Computed values

Na2Pt3In in R-3m by r²SCAN → net magnetic moment μ 0.0 μ_B/atom
In₄HgP₄S in R3m by r²SCAN → net magnetic moment μ 0.0 μ_B/atom
Mg₃AuAl₄(HPO₄)₄(PO₄)₄·8H₂O in P1 by r²SCAN (remark: the magnetic order is undecided) → net magnetic moment μ 0.0 μ_B/atom
HgC₄N₂H₄Br₂ in C2/m by r2SCAN+D4 → net magnetic moment μ 0.0 μ_B/atom